Simulation summary

Q: What does r2SCAN+rVV10//rev-vdW-DF2 give for the surface step Al(C2H5)3Cl* + Ti(CH3)Cl2* → Al(C2H5)2Cl* + Ti(C2H5)(CH3)Cl2* on the aluminum-terminated (110) face of Al3Ti (remark: this method puts whole depositions too far uphill; may include the slab's own magnetism)?
A: The surface reaction energy ΔE, each adsorbate in its own cell is -0.55 eV.

Task: estimate the HSE06-D3(BJ)//r2SCAN+rVV10 result for the reaction O-H* + MoCl5 → O-MoCl4* + HCl at a full inhibitor layer of acetylacetone (enol) (bound by Hacac + OH* → C5H7O2* + H2O; 3.6 per nm²), less one molecule per cell, on amorphous Al2O3 with 7.2 OH per nm² (1.11 nm² cell) (remark: not checked against measurements; a product has no bond to the surface, and might desorb; a surface atom is drawn up, over an unknown barrier; one patch of a glass that a learned potential made; the slab has a lower form).
Answer: final-state energy with products adsorbed, relative to reactants at infinite separation -2.27 eV and reaction energy from the separated reactants to the separated products -1.88 eV

Task: estimate the optB88-vdW//rev-vdW-DF2 result for the dissociation of adsorbed NH2 into adsorbed NH and H on the Co/Si-terminated CoSi2(110) surface (remark: not checked against measurements).
Answer: surface reaction energy ΔE, each adsorbate in its own cell 0.08 eV

Task: estimate the r2SCAN+rVV10 result for the reaction Ta(NtBu)(NMe2)3 → Ta(NMe2)3* + NtBu* (Ta(NtBu)(NMe2)3 = (tert-butylimido)tris(dimethylamido)tantalum) on clean (0001) surface of ruthenium (in-plane cell area 1.01 nm²) (remark: not checked against measurements).
Answer: final-state energy with products adsorbed, relative to reactants at infinite separation -3.85 eV

Q: What does RPBE//rev-vdW-DF2 give for the reaction Mo(cyclo[C(CHCH3)CHCHCHCHCH])(PhEt)* → Mo(PhEt)* + cyclo[C(CHCH3)CHCHCHCHCH]* on Mo(321) (PhEt: ethylbenzene) (remark: this method puts whole depositions too far uphill; close to its periodic image, so may depend on the cell's size)?
A: The surface reaction energy ΔE, each adsorbate in its own cell is -0.79 eV.

Task: estimate the r2SCAN+rVV10 result for the reaction MoF6 → MoF5* + F* at a full inhibitor layer of butylphosphonic acid (bound by BuPO3H2 + OH* → PC4H10O3* + H2O; 3.4 per nm²) on amorphous SiO2 with 4.1 OH per nm² (1.45 nm² cell) (remark: not checked against measurements; one patch of a glass that a learned potential made; the slab has a lower form).
Answer: final-state energy with products adsorbed, relative to reactants at infinite separation 0.01 eV

Q: What does HSE06-D3(BJ)//r2SCAN+rVV10 give for the reaction C4H12NOSi* + H* → C4H13NOSi at a full inhibitor layer of bis(dimethylamino)dimethylsilane (bound by SiMe2(NMe2)2 + H* → SiC4H12N* + C2H7N; 1.4 per nm²) on Cu2O(100) with 5.6 bridging OH/nm² (model of native copper oxide) (in-plane cell area 1.43 nm²) (remark: r2SCAN+rVV10 missed its lab check on layers' densities and losses)?
A: The energy of reaction to the adsorbed products is 2.49 eV.

Q: What does rev-vdW-DF2 give for the reaction O3* → O2* + O* on Rh(111) precovered with 6.0 Cl per nm² (1.01 nm² cell) (remark: not checked against measurements; an adsorbed state may be short-lived; it may split as it lands)?
A: The surface reaction energy ΔE, each adsorbate in its own cell is -2.05 eV.

Task: estimate the rev-vdW-DF2 result for the reaction Al(Me-amd)(CH3)2* → Al(Me-amd)(CH3)* + CH3* on Al/Ni-terminated NiAl(110) (Me-amd: N,N'-dimethylacetamidinate) (remark: this method puts whole depositions too far uphill).
Answer: surface reaction energy ΔE, each adsorbate in its own cell 0.05 eV

Q: What does rev-vdW-DF2//r2SCAN+rVV10 give for the reaction NMe3 → C3H8N* + H* (by C-H scission; NMe3 = trimethylamine) on clean (111) surface of copper (in-plane cell area 0.88 nm²) (remark: not checked against measurements)?
A: The reaction energy before product desorption, relative to the separated reactants, with the surface annealed is 0.06 eV.

Task: estimate the ωB97M-V//r2SCAN+rVV10 result for the reaction O-H* + Hf(OtBu)4 → O-Hf(OtBu)3* + tBuOH (Hf(OtBu)4 = tetrakis(tert-butoxo)hafnium) at a full inhibitor layer of trimethoxy(propyl)silane (bound by Si(nPr)(OMe)3 + H* → SiC5H13O2* + CH4O; 2.5 per nm²), less one molecule per cell, on amorphous HfO2 film surface with an areal OH density of 6.7/nm² (in-plane cell area 1.19 nm²) (remark: not checked against measurements; one patch of a glass that a learned potential made).
Answer: final-state energy with products adsorbed, relative to reactants at infinite separation -0.88 eV and reaction energy from the separated reactants to the separated products -0.06 eV

Task: estimate the rev-vdW-DF2 result for the reaction SiC* → C* + Si* on Si-terminated TaSi2(10-12) (remark: not checked against measurements; the surface itself rearranges).
Answer: surface reaction energy ΔE, each adsorbate in its own cell 0.96 eV